Simulation summary

At the DFT-PBE level, La2 N3 S1 Ta1 in P4/nmm shows a calculated smallest direct gap of 0.50 eV.
At the DFT (r2SCAN) level, Ba7 In2 Ni1 in Imm2 shows a formation energy per atom of -0.15 eV atom⁻¹.
According to DFT (r2SCAN), Ir2 Mn1 Rh1 Si2 in Pmn2_1 has a rigidity modulus of 70 GPa and a modulus of elasticity of 188 GPa.
At the DFT (r2SCAN) level, Au7 P1 Pd2 in Cmmm (spin polarisation off) shows a mass density of 15.86 g/cc, a cohesion energy of 3.63 eV atom⁻¹ and a density of states at the Fermi level of 0.34 per eV per atom.
At the r2SCAN, on the structure from r2SCAN+rVV10 level, Br1 Hg1 I1 in P2_12_12_1 shows an ε∞ (r2SCAN) of 4.61.
At the DFT-PBE level, Cl1 Na4 O4 Ta1 in C2/c shows a formation energy per atom of -2.15 eV atom⁻¹.
At the DFT-PBE level, B6 Eu1 W2 in Immm shows a bulk modulus B of 235 GPa.
According to the Hubbard-I limit (on PBEsol, with multiplets scaled as the lanthanides' are), La4 N5 Np1 in I4/mmm has a f-ion oxidation state (Hubbard-I) of 4 and an energy cost of promoting an electron from the occupied bands into the f states within Hubbard-I of 0.3 eV.